Computed values

amorphous SiO2 with 1.4 free OH per nm², ligand transfer O* + PF5 → O-PF4* + F*, which hands F to a top Si atom (originally bonded to 4 O), 1.45 nm² cell; transition-state theory on HSE06-D3(BJ)//r2SCAN+rVV10 (remark: not checked against measurements; one patch of a glass that a learned potential made; the site is in a strained three-membered ring; the surface is metastable, as it has a lower form); log10 of the rate per vacant site in s⁻¹ for barrier crossing from the gas phase, 1 Torr and 150 °C 0.5; log10 of the rate per vacant site in s⁻¹ for barrier crossing from the gas phase, 1 Torr and 250 °C 0.4; log10 of the rate per vacant site in s⁻¹ for barrier crossing from the gas phase, 1 Torr and 350 °C 0.4; common logarithm of the elementary-step rate constant in s⁻¹ at 150 °C, referenced to the adsorbed state 7.0; common logarithm of the elementary-step rate constant in s⁻¹ at 250 °C, referenced to the adsorbed state 7.9; common logarithm of the elementary-step rate constant in s⁻¹ at 350 °C, referenced to the adsorbed state 8.6